| compound | symmetry | case | functional | remark | result |
|---|---|---|---|---|---|
| SiC | #186 | H_i at the (0001) quadruple Shockley-type stacking fault (4,4), polytype 4H, Zhdanov numbers along the outward normal of the Si face, net charge +1 | r2SCAN (VASP) | not checked against measurements; a relaxation didn't converge; uncertain by about 0.01 eV from the potential step across the fault | ΔE_seg (most stable site in or adjacent to the polar fault vs. the side where the guest is lower in energy, < 0 if bound) 0.074 eV |
| Ru | P63/mmc | Cu on Ru's site at the top of the slip by 1/3[-12-10] on (10-10) | DFT (r2SCAN) | not checked against measurements; the reference site may not be converged | segregation energy at the site closest to the fault plane (negative = bound) -0.267 eV; segregation energy at the lowest-energy site near the fault (negative = bound) -0.377 eV |